Calculated properties

Calculations on Ruddlesden-Popper K$_3$Ni$_2$F$_7$ (at a temperature of 300 K) with r²SCAN+U yield a v$_{median}$ of heat carriers along the axis of largest κ of 2.2 km/s and a κ-weighted median phonon lifetime for transport along the most conductive direction of 2.8 ps.

With r²SCAN+rVV10, we obtain for AlGeSe in R$\bar{3}$m (at a temperature of 300 K) a median group velocity of heat-carrying phonons along the direction of lowest thermal conductivity of 1.4 km/s and a median heat-carrier lifetime in the least thermally conductive direction of 130 ps.

With r²SCAN+rVV10, we obtain for InS in R3m (at a temperature of 300 K) a median group velocity of heat-carrying phonons along the direction of lowest thermal conductivity of 1.0 km/s and a median heat-carrier lifetime in the least thermally conductive direction of 75 ps.

With r2SCAN, we obtain for TbBi$_2$O$_4$I in P4/mmm (at a temperature of 600 K) a v$_{median}$ of heat carriers along the axis of largest κ of 1.7 km/s and a κ-weighted median phonon lifetime for transport along the most conductive direction of 4.2 ps.

Calculations on Sc$_2$GeBr$_2$ in R$\bar{3}$m (at a temperature of 600 K) with r²SCAN+rVV10 yield a v$_{median}$ of heat carriers along the axis of largest κ of 1.9 km/s and a κ-weighted median phonon lifetime for transport along the most conductive direction of 6.5 ps.

With r²SCAN+rVV10, we obtain for AgAuS$_2$ in C2/m (at a temperature of 300 K) a median group velocity of heat-carrying phonons along the direction of lowest thermal conductivity of 0.85 km/s and a median heat-carrier lifetime in the least thermally conductive direction of 10 ps.

With r²SCAN+U, we obtain for olivine MgNiSiO$_4$ (at a temperature of 600 K) a v$_{median}$ of heat carriers along the axis of largest κ of 3.2 km/s and a κ-weighted median phonon lifetime for transport along the most conductive direction of 3.7 ps.

Calculations on RbLaO$_2$ in R$\bar{3}$m (at a temperature of 600 K) with r2SCAN yield a v$_{median}$ of heat carriers along the axis of largest κ of 2.0 km/s and a κ-weighted median phonon lifetime for transport along the most conductive direction of 2.0 ps.

With r²SCAN+rVV10, we obtain for beta-ZrNBr (at a temperature of 600 K) a median group velocity of heat-carrying phonons along the direction of lowest thermal conductivity of 1.6 km/s and a median heat-carrier lifetime in the least thermally conductive direction of 37 ps.

Calculations on MgIn2(BO3)2 in P-1 (at 300 K) with r2SCAN yield a median group velocity of heat-carrying phonons along the direction of lowest thermal conductivity of 1.5 km/s and a median heat-carrier lifetime in the least thermally conductive direction of 9.2 ps.

With r²SCAN+rVV10, we obtain for CrGeSe$_3$ in R$\bar{3}$ (at a temperature of 600 K) a v$_{median}$ of heat carriers along the axis of largest κ of 2.3 km/s and a κ-weighted median phonon lifetime for transport along the most conductive direction of 18 ps.

With r2SCAN, we obtain for NaSmS$_2$ in R$\bar{3}$m (at a temperature of 600 K) a v$_{median}$ of heat carriers along the axis of largest κ of 1.8 km/s and a κ-weighted median phonon lifetime for transport along the most conductive direction of 3.2 ps.